Sr2ZnIn2 (C2/m), neutral Vac_In (next to 2 Zn), 30-atom host supercell
functional: GGA-PBEsol
D(E) averaged from about 0.4 eV below to about 0.4 eV above EF: 0.680 states/eV per atom

Ga8N (I4/mmm)
functional: OFR2
D(E) averaged from about 0.4 eV below to about 0.4 eV above EF: 0.356 states/eV per atom

TiPt2SSe5 (P3m1), neutral Vac_Se (site 2 of 5), 36-atom host supercell
functional: r²SCAN+D3(BJ)
D(E) averaged from about 0.4 eV below to about 0.4 eV above EF: 0.252 states/eV per atom

RuSb (Pnma), (010) surface plane, d_slab = 9.5 Å
functional: rev-vdW-DF2
D(E) averaged from about 0.4 eV below to about 0.4 eV above EF: 1.016 states/eV per atom

Ca6CuPd2Au3 (Cmmm)
functional: vdW-DF3-opt1
D(E) averaged from about 0.4 eV below to about 0.4 eV above EF: 0.502 states/eV per atom
ΔE_mix vs. P4/mmm Ca2PdAu and P4/mmm Ca2CuAu: -4.963 meV/atom

Fe9Co2Pt (P4/mmm)
functional: GGA-PBEsol
D(E) averaged from about 0.4 eV below to about 0.4 eV above EF: 0.769 states/eV per atom
spin polarization near the Fermi level: -19.03 %
maximum local spin moment: 2.724 Bohr magnetons

SrCa2Ga2 (P4/mbm), neutral Vac_Ga, 30-atom host supercell
functional: GGA-PBEsol
D(E) averaged from about 0.4 eV below to about 0.4 eV above EF: 0.828 states/eV per atom

ScAuGa (P-62m), Zn substituting for Ga, 16.7% Zn
functional: OFR2
remark: doubtful
D(E) averaged from about 0.4 eV below to about 0.4 eV above EF: 0.352 states/eV per atom

PdNi2Si3 (P4mm)
functional: HSEsol
D(E) averaged from about 0.4 eV below to about 0.4 eV above EF: 0.231 states/eV per atom

SrNiSi3 (I4mm), Ge_Si (5-fold site), 1 out of 27
functional: optB88-vdW
D(E) averaged from about 0.4 eV below to about 0.4 eV above EF: 0.330 states/eV per atom

CuAu-I-type PtMn, Pd_Mn, 1 out of 16
functional: GGA-PBEsol
remark: not the ground state
D(E) averaged from about 0.4 eV below to about 0.4 eV above EF: 0.708 states/eV per atom
spin polarization near the Fermi level: 19.18 %
total spin moment ms of the cell: 63.54 Bohr magnetons
maximum local spin moment: 3.800 Bohr magnetons

Sc4V3FeO12 (P-1)
functional: r²SCAN
D(E) averaged from about 0.4 eV below to about 0.4 eV above EF: 0.331 states/eV per atom
spin polarization near the Fermi level: 45.08 %
maximum local spin moment: 3.860 Bohr magnetons
ΔE_mix vs. Pnma ScVO3 and Pnma ScFeO3: 0.431 meV/atom

Ti8PdNi3 (P4/mmm)
functional: BEEF-vdW
D(E) averaged from about 0.4 eV below to about 0.4 eV above EF: 0.853 states/eV per atom

TaAu5 (P4/mmm)
functional: GGA-PBEsol
D(E) averaged from about 0.4 eV below to about 0.4 eV above EF: 0.439 states/eV per atom

Pt4S4Se3Te (Pm), neutral Vac_Pt (site 3 of 4), 24-atom host supercell
functional: rVV10
D(E) averaged from about 0.4 eV below to about 0.4 eV above EF: 0.280 states/eV per atom

Pt7Ni (Fm-3m), neutral O_i, 32-atom host supercell
functional: HISS
remark: doubtful: the cells may be in different spin or electronic states, so their differences needn't come from the stated change
D(E) averaged from about 0.4 eV below to about 0.4 eV above EF: 0.526 states/eV per atom
spin polarization near the Fermi level: -24.58 %
total spin moment ms of the cell: 15.68 Bohr magnetons
maximum local spin moment: 1.579 Bohr magnetons